DFT results

[HSE06] GeBiInTe4, two-dimensional (2D) nanosheet, -1.2% uniaxial strain along a shortest lattice vector (remark: doubtful: the cells may differ in a second way, such as a distortion that only some of them made, so their differences needn't come from the stated change): calculated Eg^dir = 1.036 eV